Computed values

AbbA BaaB-stacked GaSe-type In2SeTe bilayer, upper layer Se-In-In-Te and lower layer Te-In-In-Se from the bottom, stacking sequence read from the bottom up, capital letters denote anions | HSE06 on r²SCAN+rVV10 geometries (remark: not checked against measurements) | valence band maximum relative to the vacuum above (at 0.09 of the way from Γ to M) -5.691 eV | share of the valence band maximum on layer 1 from the bottom 50 % | share of the valence band maximum on layer 2 from the bottom 50 % | conduction band minimum relative to the vacuum above (at Γ) -4.099 eV | share of the conduction band minimum on layer 1 from the bottom 50 % | share of the conduction band minimum on layer 2 from the bottom 50 %
tungsten monocarbide (P-6m2), interstitial fluorine, most stable position, F coordination: 3 W + 6 C | r2SCAN | shortest F-W distance 1.90 Å | shortest F-C distance 2.30 Å | distance of F from the nearest ideal W site 1.68 Å
the aqueous cleavage of the Si-O bond of SiF3-OSiH3 (a cluster model of SiO2) by H3PO4, no further explicit waters, etchant at 1 mol/L, associative path | DLPNO-CCSD(T)/CBS//B3LYP-D4 plus ωB97M-V/SMD solvation (remark: this method missed its lab check) | Gibbs energy barrier at 25 °C (largest rise from the reactants or any minimum reached first) 62.0 kJ/mol | log10 of the Eyring rate per bond in s⁻¹ (25 °C, 1 mol/L of etchant) 1.9
borophosphosilicate glass with three B and two P to 14 Si (modelled as Si28B6P4O75), reaction B-O + H2S → B-SH + H-O of one molecule with one B-O bond, lowest found in a search over such bonds | r²SCAN on r²SCAN+rVV10 geometries (remark: barely checked against measurements; the glass is a bond-switching model; probably about 0.2 eV too low, to judge by coupled cluster on molecules; the attacked bond doesn't fully break; a higher saddle may lie on the way) | transition-state energy (relative to the free gas and the empty glass) 1.32 eV
a-InGaZnO (In:Ga:Zn = 2:1:1), O atom (bonded to 1 In, 1 Ga and 1 Zn; 2.91 Å from the defect) at an O vacancy with one H 3.1 Å away (charge -1; as H on metal; the missing O was bonded to 1 Ga and 2 Zn; the metals nearest to the vacant site are Zn at 1.6 Å, Ga at 1.6 Å, Zn at 2.2 Å, Zn at 2.6 Å and In at 3.3 Å) | r2SCAN (remark: not checked against measurements; a learned potential made the glass; the structure isn't a minimum in HSE06; it may ionize in a larger cell; metals trap two of the electrons, and in HSE06 such forms are almost never as stable as charge +1; without the cell's charged background, about 0.2 eV higher per unit of positive charge; with the core hole its sign may differ) | initial-state O 1s binding-energy shift (relative to its element's mean in the defect-free film) -0.30 eV | initial-state O 1s binding-energy shift (relative to the same atom without the defect) -0.14 eV
interstitial H in amorphous In-Sn-Zn oxide (In:Sn:Zn = 4:1:1), mean over samples | HISS (remark: a learned potential made the glass; not checked against measurements; some of its traps are shallow in r2SCAN, and may ionise in a larger cell) | transition level below conduction band (+1/-1, between each charge's most stable site) -0.70 eV
α-AlF3(01-12) plus one AlF3 unit, ligand transfer F* + Al(CH3)3 → CH3* + AlF(CH3)2, which hands CH3 to the added Al atom (originally bonded to 5 F; already with 2 CH3 in place of as many F), surface area of 1.92 nm² per cell | HSE06-D3(BJ)//r²SCAN+rVV10 (remark: r2SCAN+rVV10 missed its lab check on barriers; a lower path may exist; other bonds change too; the saddle may be that of another motion) | activation barrier (from the adsorbed state) 1.88 eV | transition-state energy (relative to the separated reactants) -0.02 eV | reverse barrier (from the adsorbed products) 1.05 eV
zinc-blende GaP (F-43m), Sb on Ga's site, net spin 0 μB at charge 0 and 1 μB at charge -1 | DD-r²SCAN | mass-weighted displacement ΔQ between the charge states (0/-1) 4.84 amu^½ Å | largest displacement of an atom between the charge states (0/-1) 0.40 Å
hydroxylated (0001) surface of wurtzite ZnO with 5.6 bridging OH groups per nm², surface Zn atom (bonded to 5 O, and to Cl of the adsorbate; 1.0 Å below the adsorbate-free surface's top heavy atom) beside intact adsorbed BCl3, surface coverage 0.92 nm⁻² | r²SCAN ΔSCF on r²SCAN+rVV10 geometries (remark: its lab check passed, but had no case like this; the slab has an unscreened polarization field; at best metastable, as a reacted form is lower; a bond of the surface opens) | final-state (screening) part of the Zn 2p3/2 shift (relative to the substrate's own line) 0.43 eV
TaC (Fm-3m), dissolved Rh, rich limits set by the pure elements or spontaneous vacancies, ignoring other compounds | optB86b-vdW on r²SCAN geometries (remark: not checked against measurements) | equilibrium activation energy of diffusion as an interstitial, from its most stable site (Ta-rich) 6.90 eV | equilibrium activation energy of diffusion as an interstitial, from its most stable site (C-rich) 7.49 eV
free-standing (101) slab of tetragonal (P42/nmc) HfO2 with 5 cation layers, 3 adsorbed NH3 per face per 45 Å² surface unit cell, indices based on a 3.6 × 3.6 × 5.2 Å unit cell | one-shot HSE06 on r²SCAN+rVV10 orbitals and geometries (remark: not checked against measurements; the bare film is only metastable; it may have no barrier to the lower form; only metastable) | energy change from the bare film (per NH3 taken up, negative if favorable) -0.803 eV
polar orthorhombic (Pca21) Hf0.5Zr0.5O2 with Ba on 6.25% of the cation sites and compensating vacancies on 3.12% of the O sites, coherent with the (111) plane of the polar phase at -2% biaxial strain, in its own most stable orientation, one SQS supercell (Hf15Zr15Ba2O62) | r2SCAN (remark: not checked against measurements) | energy relative to the polar Pca21 film 0.0 meV per formula unit
2H-aluminium nitride, defect pair of a zinc dopant on an aluminum site and a magnesium dopant on an aluminum site, charge -1, spin 1/2, about Cs symmetry, nucleus: Al with 4 N at 1.86 to 1.90 Å, 1.86 Å from the atom with the most spin, mean of 2 alike | HSE06 (remark: the isotropic part lacks core polarization) | principal ²⁷Al hyperfine value (smallest in size) -23.1 MHz | principal ²⁷Al hyperfine value (middle in size) -25.1 MHz | principal ²⁷Al hyperfine value (largest in size) -25.3 MHz
zincblende gallium monoarsenide (F-43m), defect pair of interstitial hydrogen and a magnesium dopant on a gallium site, charge 0, Cs symmetry, local vibrational mode: the 3rd highest of 5, shared by the defect's Mg and H | r2SCAN (remark: the cell may be too small) | harmonic wavenumber 401 cm-1 | harmonic wavenumber (64-site cell, one k-point) 418 cm-1 | harmonic wavenumber (D in place of the defect's H) 385 cm-1 | harmonic wavenumber (²⁶Mg in place of ²⁴Mg at the defect's Mg) 393 cm-1
amorphous In-Ga oxide (In:Ga = 2:1), O atom (neighbours Ga at 1.96 Å (which has 5 O), In at 2.11 Å (5 O), In at 2.19 Å (5 O); 2.8 Å from the defect) at an O vacancy holding one H (charge +1; as H on metal; the missing O was bonded to 2 In and 1 Ga; nearest metals Ga at 1.9 Å, In at 2.1 Å, In at 2.4 Å, Ga at 3.0 Å and In at 3.1 Å) | r2SCAN (remark: such values missed their lab check; a learned potential made the glass) | quadrupole coupling C_Q of ¹⁷O 4.33 MHz | field-gradient asymmetry η 0.22
F/H-terminated GaN(10-10) (F on every top Ga, H on every top N) with 6.1 HF nm⁻² adsorbed, surface area of 0.99 nm² per cell | r²SCAN+rVV10 (remark: a rebuilt layer, which a real surface needn't reach) | mean Bader charge (added H bonded to 1 N) 0.39 e | mean H-N bond length (added H bonded to 1 N) 1.019 Å